Simulation summary

Rb4P2Se9 (C2/c), (11-2) surface
functional: r2SCAN+rVV10
remark: may be polar
surface energy per unit area: 0.3 J/m2

Ba₂In₂Se₅ (Pbca)
functional: HSE
calculated band gap: 2.4 eV